Calculations on In2Ga5As7 (Cm) (Cm order with 38% unlike pairs) with PET-MAD-S 1.6 (machine-learned potential) yield a configurational energy relative to the ordered Cm structure containing 48% unlike pairs of 2.930 meV per atom.